Calculations on orthorhombic PdMn₃Si (space group P2₁2₁2₁) with DFT-r2SCAN yield a highest magnetic moment on any atom of 3.83 μB, a magnetic polarization J of 0.00 T, an unsigned degree of spin polarisation at E_F of 0.00 % and an energy by which FM order is favored over the best competing order of -17 meV per magnetic atom.
Calculations on triclinic Ta₂CO₇ (space group P1̄) with r2SCAN+rVV10 yield a ΔE_f of -2.57 eV atom⁻¹.